At the HISS level, In_i point defect near the interface of a-Al2O3 on a-InGa3Zn2O8 (2.8 Å into the amorphous InGa3Zn2O8 from interface 1, bonded to 6 O at charge +3, bonded to 1 Ga + 3 O at charge +1) (remark: one site in one model; shallow levels aren't counted; includes a wider rearrangement of the stack) shows an energetically favored charge state with the Fermi level at the top of the valence band of amorphous InGa3Zn2O8 of 3 e and a charge state of lowest formation energy at the conduction band minimum of amorphous InGa3Zn2O8 of 1 e.